Simulation summary

## CaYMg in P4/nmm
r²SCAN results
formation energy per atom: -0.05 eV atom⁻¹